DyCuCd [P-62m] by r2SCAN meta-GGA => ρλ along the worst axis 22.0 ×10⁻¹⁶ Ω m²
orthorhombic Zn3AgRh2 [Cmmm] by r2SCAN meta-GGA => ρλ along the worst axis 22.8 ×10⁻¹⁶ Ω m²
Ti6NiS2 [P-62m] by r2SCAN meta-GGA => ρλ along the worst axis 80.3 ×10⁻¹⁶ Ω m²
orthorhombic NiCoP2 [Pmc2_1] by r2SCAN meta-GGA => ρλ along the worst axis 16.7 ×10⁻¹⁶ Ω m²